With r2SCAN meta-GGA, we obtain for HfZrO₄ (space group Pmn2₁) an energy at which optical absorption first reaches 10 per micrometre of 5.323 eV, a reflectivity R(λ = 589 nm) of 16.72 %, an index of refraction at 589 nm of 2.384, an extinction coefficient k at 589 nm of 0.000, an index of refraction at 193 nm of 3.198 and an extinction coefficient k at 193 nm of 0.923.
With rev-vdW-DF2, we obtain for SbAsSSe2 (space group Cm) an energy at which optical absorption first reaches 10 per micrometre of 1.108 eV, a reflectivity R(λ = 589 nm) of 59.51 %, an index of refraction at 589 nm of 5.562, an extinction coefficient k at 589 nm of 3.449, an index of refraction at 193 nm of 0.927 and an extinction coefficient k at 193 nm of 1.454.
Calculations on ST12 Si with HSE06 hybrid DFT yield an energy at which optical absorption first reaches 10 per micrometre of 2.396 eV, a reflectivity R(λ = 589 nm) of 46.26 %, an index of refraction at 589 nm of 5.253, an extinction coefficient k at 589 nm of 0.064, an index of refraction at 193 nm of 1.108 and an extinction coefficient k at 193 nm of 3.034. When Si (diamond, Fd-3m) is measured, the refractive index is 3.44 (at 2500 nm).
Calculations on PbGe₂Si₅ (space group Fmm2) with HSE06 hybrid DFT yield an energy at which optical absorption first reaches 10 per micrometre of 2.316 eV, a reflectivity R(λ = 589 nm) of 40.02 %, an index of refraction at 589 nm of 4.440, an extinction coefficient k at 589 nm of 0.113, an index of refraction at 193 nm of 1.209 and an extinction coefficient k at 193 nm of 2.803.
With LAK, we obtain for rock-salt MgSe (space group Fm3̄m) an energy at which optical absorption first reaches 10 per micrometre of 4.390 eV, a reflectivity R(λ = 589 nm) of 17.77 %, an index of refraction at 589 nm of 2.457, an extinction coefficient k at 589 nm of 0.000, an index of refraction at 193 nm of 2.501 and an extinction coefficient k at 193 nm of 2.711. Measurements on it find a refractive index of 2.48 (halite type, at 589 nm).
With HSE06 hybrid DFT, we obtain for Ga6N5P (space group R3) an energy at which optical absorption first reaches 10 per micrometre of 4.402 eV, a reflectivity R(λ = 589 nm) of 18.00 %, an index of refraction at 589 nm of 2.474, an extinction coefficient k at 589 nm of 0.001, an index of refraction at 193 nm of 2.972 and an extinction coefficient k at 193 nm of 1.240.
With DFT (PBEsol), we obtain for rutile SnO2 (space group P42/mnm) an energy at which optical absorption first reaches 10 per micrometre of 3.319 eV, a reflectivity R(λ = 589 nm) of 15.18 %, an index of refraction at 589 nm of 2.263, an extinction coefficient k at 589 nm of 0.158 and an index of refraction at 193 nm of 2.379. Experimentally, it has a refractive index of 2.09 (at 589 nm).
Calculations on Ag2B2SSe3 (space group P1) with TASK yield an energy at which optical absorption first reaches 10 per micrometre of 3.375 eV, a reflectivity R(λ = 589 nm) of 22.50 %, an index of refraction at 589 nm of 2.804, an extinction coefficient k at 589 nm of 0.000, an index of refraction at 193 nm of 2.312 and an extinction coefficient k at 193 nm of 1.822.
Calculations on Si₄AsN₃O₂ (space group P1) with r2SCAN meta-GGA yield an energy at which optical absorption first reaches 10 per micrometre of 4.549 eV, a reflectivity R(λ = 589 nm) of 13.30 %, an index of refraction at 589 nm of 2.148, an extinction coefficient k at 589 nm of 0.000, an index of refraction at 193 nm of 2.475 and an extinction coefficient k at 193 nm of 1.211.
With r2SCAN meta-GGA, we obtain for a neutral O interstitial in Sr2BiNbO6 (space group R3) (30-atom cell) an energy at which optical absorption first reaches 10 per micrometre of 3.410 eV, a reflectivity R(λ = 589 nm) of 17.48 %, an index of refraction at 589 nm of 2.432, an extinction coefficient k at 589 nm of 0.104, an index of refraction at 193 nm of 2.069 and an extinction coefficient k at 193 nm of 1.134.
Calculations on Lu₄Zr₃TiO₁₄ (space group R3̄m) with DFT (PBEsol) yield an energy at which optical absorption first reaches 10 per micrometre of 3.537 eV, a reflectivity R(λ = 589 nm) of 16.57 %, an index of refraction at 589 nm of 2.373, an extinction coefficient k at 589 nm of 0.000, an index of refraction at 193 nm of 2.725 and an extinction coefficient k at 193 nm of 1.025.
With DFT (PBEsol), we obtain for Ge substituting for Be in BeO (space group P42/mnm) (1 in 16) an energy at which optical absorption first reaches 10 per micrometre of 3.713 eV, a reflectivity R(λ = 589 nm) of 10.02 %, an index of refraction at 589 nm of 1.926, an extinction coefficient k at 589 nm of 0.000, an index of refraction at 193 nm of 2.113 and an extinction coefficient k at 193 nm of 0.032.
With HSE06 hybrid DFT, we obtain for YInCu₂Sn₂S₆ (space group C2) an energy at which optical absorption first reaches 10 per micrometre of 2.373 eV, a reflectivity R(λ = 589 nm) of 31.29 %, an index of refraction at 589 nm of 3.531, an extinction coefficient k at 589 nm of 0.156, an index of refraction at 193 nm of 2.183 and an extinction coefficient k at 193 nm of 2.059.
Calculations on Pb2MgCdSn2Se6 (space group C2) with r2SCAN meta-GGA yield an energy at which optical absorption first reaches 10 per micrometre of 1.509 eV, a reflectivity R(λ = 589 nm) of 45.60 %, an index of refraction at 589 nm of 4.753, an extinction coefficient k at 589 nm of 1.361, an index of refraction at 193 nm of 1.395 and an extinction coefficient k at 193 nm of 1.695.
Calculations on La₃AgO₆ (space group P2/m) with HSE06 hybrid DFT yield an energy at which optical absorption first reaches 10 per micrometre of 3.127 eV, a reflectivity R(λ = 589 nm) of 16.42 %, an index of refraction at 589 nm of 2.362, an extinction coefficient k at 589 nm of 0.000, an index of refraction at 193 nm of 2.310 and an extinction coefficient k at 193 nm of 0.332.
With DFT (PBEsol), we obtain for RbCsAu₄As₂ (space group F222) an energy at which optical absorption first reaches 10 per micrometre of 1.085 eV, a reflectivity R(λ = 589 nm) of 44.65 %, an extinction coefficient k at 589 nm of 2.407, an index of refraction at 193 nm of 1.465 and an extinction coefficient k at 193 nm of 1.204.